Computed values

Within DFT-PBEsol, a (001)-oriented surface of Sn$_4$Ni$_3$ (C2/m, No. 12) (film 15.0 angstroms in thickness) is found to have a surface energy of 1.08 J/m².
Within DFT-PBEsol, a neutral V$_{\mathrm{Sc}}$ center (13-fold site) in Sc$_2$CS (R3m, No. 160) (supercell size: 28 atoms) is found to have a net spin moment of the cell of 2.999 μB.
Within MACE-MPA-0 (machine-learned potential), a neutral V$_{\mathrm{Si}}$ center (site 1 of 4) in TaTiSi$_4$ (Amm2, No. 38) (supercell size: 30 atoms, reference: pure elements) is found to have a defect formation energy of 0.66 eV.
Within DFT-PBEsol, a (11$\bar{2}$0)-oriented surface of AuPt (R$\bar{3}$m, No. 166) (film 7.0 angstroms in thickness) is found to have a density of states within about 0.2 eV of the Fermi level of 0.906 states/eV per atom.
Ru substituting for Fe in LaFe4P12 (Im-3) (12.5% Ru) was studied in DFT-PBE, where its density of states within about 0.4 eV of the Fermi level equals 0.274 states/eV per atom.
A (10$\bar{1}$0)-oriented surface of GaInCu$_2$O$_4$ (P$\bar{3}$m1, No. 164) (film 10.9 angstroms in thickness) was studied in MACE-MPA-0 (machine-learned potential), where its surface energy equals 0.53 J/m².
Within DFT-PBEsol, WP (P-6m2) is found to have an energy of formation of -0.50 eV per atom.
Within DFT-PBE, a neutral V$_{\mathrm{P}}$ center in gallium phosphide (P-rich limit, 32-atom supercell) is found to have a defect formation energy of 3.51 eV.
Within DFT-PBEsol, the (100) surface of TiO2-II (Pbcn) (11.3 Å film) is found to have a mean distance to the nearest neighbour of 1.844 Å, a distance between the film's outermost nuclei of 11.12 Å and a shortest distance between two atoms of 1.766 Å.
Within r2SCAN+D3(BJ), a two-dimensional structure of black arsenic (5L) is found to have a mean distance to the nearest neighbour of 2.470 Å, a height between the outermost atoms of 24.53 Å and a mean spacing of the layers of 5.537 Å.
Within DFT-PBE, a Se$_{\mathrm{P}}$ center in In$_4$PAs$_2$Sb (P3m1, No. 156) (sublattice concentration 1/4) (remark: doubtful: it includes the strain energy of another functional's geometry) is found to have a substitution energy of -0.30 eV.
A (100)-oriented surface of TlCr$_2$ (I4/mmm, No. 139) (film 7.6 angstroms in thickness) was studied in SevenNet-l3i5 (machine-learned potential), where its surface energy equals 1.54 J/m².